Calculated properties

crystal	space group	system	functional	remark	result
reaction of HF with SiF2(OH)(OSiH3) in water to give SiH3(OH) and SiF3(OH)	-	1 M in pure H2O, no dissociation, no explicit solvent waters	r2SCAN-D4/SMD//B3LYP-D4	checked against only a few measurements; the continuum hydrates HF too weakly	Gibbs energy of reaction at 25 °C -22.7 kJ/mol
4H-SiC	-	Ge on the Si site, 4H, hex. Si lattice site, uncharged, 1E+20 defects/cc	r2SCAN + T-matrix and Boltzmann transport	this method missed its lab check	lattice thermal conductivity at 300 K (perpendicular to c) 233 W/(m K); lattice thermal conductivity at 300 K (along c) 204 W/(m K)
Si-doped, O-deficient polar orthorhombic Pca2_1 ZrO2 with Si on 3.12% of cation sites and uncompensated vacancies on 3.12% of O sites	-	at zero stress, single quasirandom Zr31SiO62 supercell without domain walls, tensor axes: 1 long axis, 3 along P (P = 0 in fluorite)	DFT-PBEsol	not checked against measurements	piezoelectric constant d33 -4.7 pm/V; piezoelectric constant d31 -1.3 pm/V; piezoelectric constant d32 -1.9 pm/V; piezoelectric constant d15 -2.6 pm/V; piezoelectric constant d24 10.7 pm/V; piezoelectric constant d33,f of a clamped film (along c) -5.81 pm/V
the gas-phase dissociative ionization e⁻ + RuOBr3 → RuOBr2⁺ + Br + 2 e⁻	-	-	B2GP-PLYP-D3(BJ)//ωB97X-D3(BJ)	not checked against measurements; spin-contaminated	thermochemical threshold energy at 0 K 11.42 eV
otherwise clean InP(001)-2×4 with mixed dimers	-	reaction C2H5* + H* → C2H6(g) (recombinative desorption) at the two atoms of one dimer (In-C2H5 and P-H), 2.77 nm² cell	transition-state theory on RPBE//r2SCAN+rVV10	r2SCAN+rVV10 missed its lab check on barriers; a higher saddle may lie on the way; the surface rearranged as it relaxed	log10 of the rate constant of crossing the barrier in s⁻¹ (400 °C) 1.5; log10 of the rate constant of crossing the barrier in s⁻¹ (550 °C) 3.5; log10 of the rate constant of crossing the barrier in s⁻¹ (700 °C) 4.9
reaction Ni(CH3CH(CH2)CH3)(tmeda)Cl* → Ni(CH3C(CH2)CH3)(tmeda)Cl* + H* on Al/Ni-terminated NiAl(110)	-	tmeda: tetramethylethylenediamine	optB88-vdW//rev-vdW-DF2	the same calculation in rev-vdW-DF2 missed its lab check	activation barrier from the adsorbed reactant 1.35 eV
gaseous CuCl(NMe3)	-	name: chloro(trimethylamine)copper	ωB97X-D3(BJ)	-	Cu-Cl distance 2.090 Å; Cu-N distance 1.965 Å; Cl-Cu-N angle 180 degrees
CH3NH2 on the (111) surface of copper	-	-	rev-vdW-DF2	-	zero-point energy change on adsorption 0.07 eV; net Bader charge on the adsorbate 0.10 e; work function change on adsorption (one adsorbate per 0.9 nm²) -1.05 eV; highest harmonic wavenumber of the adsorbate 3406 cm-1
gaseous CrF3	-	name: chromium trifluoride	CCSD(T)//ωB97X-D3(BJ)	not checked against measurements	vertical electron affinity 1.37 eV; adiabatic electron affinity 2.41 eV; anion vertical detachment energy 3.62 eV
I-atom loss on electron ionization of gaseous MgI(OH) (products: Mg(OH)⁺ + I + 2 e⁻)	-	-	r2SCAN-D4//ωB97X-D3(BJ)	not checked against measurements	thermochemical threshold energy at 0 K 10.89 eV
O at the Cu(111)/α-Al2O3(0001) coincidence interface with Al-terminated α-Al2O3	-	one solute per 0.72 nm² of interface, lattice-matched at 13:4 surface cells with a 13.9° twist, mismatch strain of -4.2% and -4.2% taken up by Al2O3	RPBE	the same calculation in r2SCAN missed its lab check; an idealized interface, with no sites tried inside the Al2O3; the cell's two interfaces act on each other across the thin layer; the fracture surfaces are metastable	Rice-Wang change in the work of separation per solute atom (negative if embrittling) (solute on the Cu fracture surface) 0.35 eV
amorphous porous organosilicate (SiCOH) with a 2:3 molar ratio of methyl groups to silicon (Si27C18O45H54 structural model)	-	reaction Si-O + HBr → Si-Br + H-O of one molecule with one Si-O bond, product structure, for one Si–O bond (1.64 Å, Si–O–Si angle 128°) chosen for a low-lying TS, with 3 O and 1 C around the attacked Si and 2 Si around the leaving O	r2SCAN+rVV10	the glass is a bond-switching model	Bader charge of the attacked Si 3.02 e; Bader charge of the leaving O -1.47 e; Bader charge of the molecule's Br -0.71 e; Bader charge of the transferred H 0.66 e
reaction of TiBr4 with SiH2Cl2 to form Ti(SiHCl2)Br3 and HBr in the gas phase	-	-	CCSD(T)//ωB97X-D3(BJ)	not checked against measurements; its basis overbinds saddles with such heavy atoms, so the barrier is probably too low	activation enthalpy at 298 K (from separated reactants, singlet path) 197.7 kJ/mol
surface step CH3C(C)C(CH2)CH2* + O* → CH3C(C)C(CH)CH2* + OH* on the (10-15) face of ruthenium	-	-	r2SCAN+rVV10//rev-vdW-DF2	not checked against measurements	reaction energy (each species adsorbed separately) 0.58 eV
RhF3	R-3c	-	rev-vdW-DF2	not checked against measurements	harmonic free energy of formation at 200 °C (from solid Rh and F2 gas at 1 bar) -1.278 eV/atom; harmonic free energy of formation at 300 °C (from solid Rh and F2 gas at 1 bar) -1.214 eV/atom; harmonic free energy of formation at 400 °C (from solid Rh and F2 gas at 1 bar) -1.152 eV/atom
clean W(110) surface	-	reaction CF3COOH → C2OF3* + O* + H* (in which further bonds part too), 1.13 nm² supercell	optB88-vdW//r2SCAN+rVV10	not checked against measurements; other bonds change too	reaction energy (from the separated reactants to the adsorbed products, with the surface annealed) -4.83 eV
amorphous InGaZnO4 of low density (5.53 g/cm³)	-	In atom (bonded to 6 O at 2.05 to 2.42 Å), defect-free, quenched sample 8	HSE06 on r2SCAN geometries	such values missed their lab check, which had only other elements; a learned potential made the glass	quadrupole coupling C_Q of ¹¹⁵In -215 MHz
gas-phase ligand exchange SiH3N(CH3)2 + Zn(C2H5)2 → SiH3CH2CH3 + Zn(N(CH3)2)(C2H5)	-	-	transition-state theory with Eckart tunneling on ωB97M-V//ωB97X-D3(BJ)	not checked against measurements	log10 of the rate constant in cm³ molecule⁻¹ s⁻¹ (100 °C, high-pressure limit) -26.2; log10 of the rate constant in cm³ molecule⁻¹ s⁻¹ (200 °C, high-pressure limit) -24.1; log10 of the rate constant in cm³ molecule⁻¹ s⁻¹ (300 °C, high-pressure limit) -22.8; log10 of the rate constant in cm³ molecule⁻¹ s⁻¹ (400 °C, high-pressure limit) -21.8
substitutional F at the O site in a-InGaZnO with In:Ga:Zn = 4:2:3	-	O site, original bond lengths Ga–O 1.88 Å, Zn–O 2.05 and 2.06 Å, In–O 2.41 Å	HISS	a learned potential made the glass; not checked against measurements; one site in one model	reaction energy of filling the O vacancy (negative if favourable) (from ½F2, charge 0 when empty and +1 when filled, Fermi level at the conduction band minimum) -4.43 eV; reaction energy of filling the O vacancy (negative if favourable) (from ½F2, charge +2 when empty and +1 when filled, Fermi level at the conduction band minimum) -5.74 eV
amorphous HfO2 with 6.7 OH per 100 Å² of surface	-	reaction [C5H7O2]* + HfI4 → I* + [C5H7O2]HfI3* at a full inhibitor layer of acetylacetone (enol) (bound by Hacac + OH* → C5H7O2* + H2O; 3.3 per nm²), less one molecule per cell,, 1.19 nm² supercell	ωB97M-V//r2SCAN+rVV10	not checked against measurements; one patch of a glass that a learned potential made	reaction energy (from the separated reactants to the adsorbed products) -0.20 eV
oxidative addition reaction PtCl2(CO)2 + CH4 → PtH(CH3)Cl2(CO)2 in the gas phase	-	-	transition-state theory with Eckart tunneling on CCSD(T)//ωB97X-D3(BJ)	the same calculation in ωB97M-V missed its lab check on rates; may be far slower at low pressure; its basis overbinds saddles with such heavy atoms, so the barrier is probably too low	log10 of the rate constant in cm³ molecule⁻¹ s⁻¹ (100 °C, high-pressure limit) -42.1; log10 of the rate constant in cm³ molecule⁻¹ s⁻¹ (200 °C, high-pressure limit) -35.8; log10 of the rate constant in cm³ molecule⁻¹ s⁻¹ (300 °C, high-pressure limit) -31.7; log10 of the rate constant in cm³ molecule⁻¹ s⁻¹ (400 °C, high-pressure limit) -28.7
a regular O atom near the interface of amorphous HfO2 on amorphous InGaZnO4	-	1.4 Å into the amorphous InGaZnO4 from interface 1, total charge +1, reaction: O-H → H on another O, sought towards the channel's middle	HSE06 + transition-state theory with a kT/h prefactor	one path at one site in one model; not checked against measurements	log10 of the zero-point-corrected forward rate per second (at 125 °C) 8.3; log10 of the zero-point-corrected forward rate per second (at 400 °C) 10.4
gaseous Ru(O2CH)⁺	-	triplet, cation of: (formato)ruthenium	ωB97X-D3(BJ)	-	Hirshfeld charge on the Ru atom 0.94 e; Hirshfeld charge on the formato ligand 0.05 e; Hirshfeld spin population on the Ru atom 1.93; Hirshfeld spin population on the formato ligand 0.07
gas-phase ligand exchange between Ti(CH3)Cl3 and SiH2Cl2 to form TiCl4 and SiH2ClCH3	-	-	transition-state theory with Eckart tunneling on CCSD(T)//ωB97X-D3(BJ)	not checked against measurements; its basis overbinds saddles with such heavy atoms, so the barrier is probably too low	log10 of the rate constant in cm³ molecule⁻¹ s⁻¹ (100 °C, high-pressure limit) -32.3; log10 of the rate constant in cm³ molecule⁻¹ s⁻¹ (200 °C, high-pressure limit) -28.9; log10 of the rate constant in cm³ molecule⁻¹ s⁻¹ (300 °C, high-pressure limit) -26.7; log10 of the rate constant in cm³ molecule⁻¹ s⁻¹ (400 °C, high-pressure limit) -25.0